When NbRb2I4Cl2 [C2/m] is calculated with r²SCAN+rVV10, the electric field gradient (EFG) Vzz at rubidium nuclei is -0.96 ×10²¹ V/m², the EFG asymmetry parameter η at the Rb site is 0.37, the magnitude of the Rb quadrupole coupling constant is 3.09 MHz, the highest-frequency Rb NQR line is 1.58 MHz, the electric field gradient (EFG) Vzz at niobium nuclei is 2.11 ×10²¹ V/m² and the EFG asymmetry parameter η at the Nb site is 0.15.
We ran r2SCAN on PdAgRb2F6 [Fm-3m] and found that its electric field gradient (EFG) Vzz at rubidium nuclei is 0.00 ×10²¹ V/m², its electric field gradient (EFG) Vzz at silver nuclei is 0.00 ×10²¹ V/m², its electric field gradient (EFG) Vzz at palladium nuclei is 0.00 ×10²¹ V/m², its electric field gradient (EFG) Vzz at fluorine nuclei is 15.5 ×10²¹ V/m² and its EFG asymmetry parameter η at the F site is 0.00.
When Ac2SnCl2 [P-3m1] is calculated with r²SCAN+rVV10, the electric field gradient (EFG) Vzz at actinium nuclei is 2.13 ×10²¹ V/m², the EFG asymmetry parameter η at the Ac site is 0.00, the electric field gradient (EFG) Vzz at tin nuclei is -0.038 ×10²¹ V/m², the EFG asymmetry parameter η at the Sn site is 0.00, the electric field gradient (EFG) Vzz at chlorine nuclei is -0.107 ×10²¹ V/m² and the EFG asymmetry parameter η at the Cl site is 0.00.
When Au2CaBa [P6_3/mmc] is calculated with r2SCAN, the electric field gradient (EFG) Vzz at barium nuclei is -5.75 ×10²¹ V/m², the EFG asymmetry parameter η at the Ba site is 0.00, the magnitude of the Ba quadrupole coupling constant is 32.8 MHz, the highest-frequency Ba NQR line is 16.4 MHz, the electric field gradient (EFG) Vzz at calcium nuclei is 4.26 ×10²¹ V/m² and the EFG asymmetry parameter η at the Ca site is 0.00.
When spinel Cr2CdS4 [Fd-3m] is calculated with r2SCAN, the electric field gradient (EFG) Vzz at cadmium nuclei is 0.00 ×10²¹ V/m², the electric field gradient (EFG) Vzz at chromium nuclei is -1.25 ×10²¹ V/m², the EFG asymmetry parameter η at the Cr site is 0.00, the magnitude of the Cr quadrupole coupling constant is 4.52 MHz, the highest-frequency Cr NQR line is 2.26 MHz and the electric field gradient (EFG) Vzz at sulfur nuclei is 2.15 ×10²¹ V/m².
When Ta9NbO25 [I-4] is calculated with r2SCAN, the electric field gradient (EFG) Vzz at niobium nuclei is 8.13 ×10²¹ V/m², the EFG asymmetry parameter η at the Nb site is 0.00, the magnitude of the Nb quadrupole coupling constant is 62.9 MHz and the highest-frequency Nb NQR line is 10.5 MHz.
When BiAu5Mg [P4/mmm] is calculated with r2SCAN, the electric field gradient (EFG) Vzz at magnesium nuclei is -0.07 ×10²¹ V/m², the EFG asymmetry parameter η at the Mg site is 0.00, the magnitude of the Mg quadrupole coupling constant is 0.332 MHz, the highest-frequency Mg NQR line is 0.100 MHz, the electric field gradient (EFG) Vzz at bismuth nuclei is 12.1 ×10²¹ V/m² and the EFG asymmetry parameter η at the Bi site is 0.00.
We ran r²SCAN+rVV10 on C14H13CuN3OS [P-1] and found that its electric field gradient (EFG) Vzz at copper nuclei is -4.81 ×10²¹ V/m², its EFG asymmetry parameter η at the Cu site is 0.87, its magnitude of the Cu quadrupole coupling constant is 25.6 MHz, its highest-frequency Cu NQR line is 14.3 MHz, its electric field gradient (EFG) Vzz at oxygen nuclei is 11.8 ×10²¹ V/m² and its EFG asymmetry parameter η at the O site is 0.55.
When Zr2BiSe6 [C2/m] is calculated with r²SCAN+rVV10, the electric field gradient (EFG) Vzz at zirconium nuclei is 1.19 ×10²¹ V/m², the EFG asymmetry parameter η at the Zr site is 0.77, the magnitude of the Zr quadrupole coupling constant is 5.07 MHz, the highest-frequency Zr NQR line is 1.39 MHz, the electric field gradient (EFG) Vzz at bismuth nuclei is 15.7 ×10²¹ V/m² and the EFG asymmetry parameter η at the Bi site is 0.64.
We ran r²SCAN+rVV10 on IrNbSe4 [Cm] and found that its electric field gradient (EFG) Vzz at niobium nuclei is -8.48 ×10²¹ V/m², its EFG asymmetry parameter η at the Nb site is 0.28, its magnitude of the Nb quadrupole coupling constant is 65.6 MHz and its highest-frequency Nb NQR line is 10.9 MHz.
When Nb4C2AsP [P-6m2] is calculated with r2SCAN, the electric field gradient (EFG) Vzz at phosphorus nuclei is -1.44 ×10²¹ V/m² and the EFG asymmetry parameter η at the P site is 0.00.
We ran r2SCAN on Pb3TeO6 [R-3] and found that its electric field gradient (EFG) Vzz at lead nuclei is -13.5 ×10²¹ V/m² and its EFG asymmetry parameter η at the Pb site is 0.69.